First-principles data

Calculations on the band of the Ge-Si stretch of SiH3 bonded to Ge (mixed with the motion of the slab's own bonds; one mode per cell) at the reacting site after the step SiH3Cl(g) → SiH3* + Cl* (at the two atoms of one dimer (bare Ge and bare Ge)) on Si (001) (2×1 phase, H-capped elsewhere) (A$_{cell}$ = 2.4 nm²) with GGA-PBEsol (remark: not checked against measurements; the product may have lower forms) yield an infrared intensity (per cell, field normal to the surface) of 0.1 km/mol.